According to RPBE, Co solutes at the symmetric Σ7 (21-30)[0001] tilt boundary in hcp Ru (boundary loaded with 1.64 solute atoms per nm²) (remark: the same calculation in r2SCAN missed its lab check) has a solute segregation energy from its most stable site in bulk Ru to the most favourable segregation site (negative for exothermic segregation) of -0.42 eV.